Cu4Zn2Si2Se5S3 [P1]
functional: GW (G0W0 from HSE06)
computed electronic band gap: 2.20 eV

Cu3Au-type Pt₃Pb
functional: revTPSS
computed electronic band gap: 0.00 eV

NaMgP [P-6m2]
functional: HSE06
computed electronic band gap: 0.95 eV

BaSrZn₂SiGa [P3m1]
functional: vdW-DF2
computed electronic band gap: 0.00 eV

Sn₂Ge₃SiN₈ [R3m]
functional: r2SCANh
computed electronic band gap: 2.73 eV

Th₂N₂Se [P-3m1], -1% uniaxial strain along [1-100]
functional: HISS+SOC
computed electronic band gap: 2.71 eV

KBaSb [F-43m]
functional: HSE06
computed electronic band gap: 1.77 eV

Li₄OBr₂ [I4/mmm], +2.25% uniaxial strain along [110], other dimensions held
functional: HSE06
computed electronic band gap: 5.90 eV

Zr₂InN MAX phase, +1.5% uniaxial strain along [0001]
functional: HSE06
computed electronic band gap: 0.00 eV

Na₂SnF₆ [P-31m]
functional: r2SCAN
computed electronic band gap: 6.26 eV

CaZn₅S₄Te₂ [P3m1]
functional: r2SCAN
computed electronic band gap: 0.66 eV

Ca₂HfZrP₄ [P2/m]
functional: PBEsol+SOC
computed electronic band gap: 0.00 eV

As4S3O [P1], +3% biaxial strain in the (001) plane, other dimensions held
functional: N12-SX
computed electronic band gap: 0.90 eV

ordered Ba₀.₈Ca₀.₂Se [R-3m], +1.12% shear strain between [0001] and [1-100]
functional: HSE06
computed electronic band gap: 2.65 eV

Be₂CuGaS₄ [I-42m]
functional: M06-SX
computed electronic band gap: 3.65 eV

8H-ZnS
functional: DD-RSH-CAM
computed electronic band gap: 4.07 eV
expt.: band gap = 3.83 eV (8H)

Rb2AsI5 [I4mm]
functional: MGGAC
computed electronic band gap: 2.55 eV

CuAl2AsTe2 [I-4m2]
functional: evGW0@r2SCAN
computed electronic band gap: 1.54 eV

Li₂SnF₆ [P-31m]
functional: PBEsol
computed electronic band gap: 5.24 eV

Hf₄AlB₂Te [P-6m2], on the lattice of Hf4AlC2Te
functional: HSE06
computed electronic band gap: 0.00 eV

SrHgC₂O₆ [R-3]
functional: mBEEF
computed electronic band gap: 2.52 eV

CsBi2F7 [Cmmm]
functional: SOGGA
computed electronic band gap: 3.62 eV

PbFCl-type PbFBr, on the lattice of PbFCl
functional: HSE06
computed electronic band gap: 3.53 eV

ilmenite NiTiO3 [R-3]
functional: r2SCAN0
remark: not the ground state
computed electronic band gap: 5.48 eV